DFT results

* SiO$_{2}$ on Si$_{0.75}$Ge$_{0.25}$(110) coherently strained to Si, Si dangling bond (backed by three Si, a centre of the Pb family) near the interface, 0.9 Å into the Si0.75Ge0.25 from interface 1, total charge 0, reaction: Si• + H2S → Si-SH + H: HSE (remark: one path at one site in one model; the bonds that change differ from those named; the released atom ends up bonded, not free; the products have a lower arrangement; not checked against measurements) energy of the final state with respect to the neutral dangling bond plus free H$_{2}$S 0.71 eV